Simulation summary

Calculations on As on Al's site in wurtzite AlN in P63mc (in its lowest form at each charge) with DD-r2SCAN (remark: not checked against measurements) yield a (0/2+) charge transition level above the VBM of 3.85 eV, a pressure coefficient of ε(+2/0) − EV of 20 meV/GPa and a ∂(E_CBM − ε(+2/0))/∂P of 23 meV/GPa. With DD-r2SCAN, we obtain for an interstitial fluorine atom in monoclinic ZnGaInO4 in P2/m (cation-ordered structure, total magnetic moment 3 μB for q = +2 and 2 μB for q = +1, metastable configuration at q = +1) (remark: the same atoms are lower as another defect) a (+/2+) charge transition level above the VBM of 0.66 eV and a (+/2+) charge transition level below the CBM of 3.42 eV. Calculations on a gallium monovacancy in GaN (total magnetic moment 0 μB for q = +1 and 1 μB for q = 0, metastable configuration at q = 0) with r2SCAN meta-GGA (remark: the spin is unsure; may be a broken-symmetry spin state; this method missed its lab check) yield a (0/+) charge transition level above the VBM of 0.20 eV and a (0/+) charge transition level below the CBM of 2.17 eV. With r2SCAN meta-GGA, we obtain for a defect pair of a silicon-on-nitrogen antisite and a nitrogen monovacancy in β-Si3N4 (N sites: CN = 3 to Si, d_avg = 1.74 Å, and CN = 3 to Si, d_avg = 1.74 Å, M = 0 μB (q = 0), 1 μB (q = -1), metastable at q = 0) (remark: one charge is never the lowest (negative U); this method missed its lab check) a (-/0) charge transition level above the VBM of 2.21 eV and a (-/0) charge transition level below the CBM of 2.78 eV.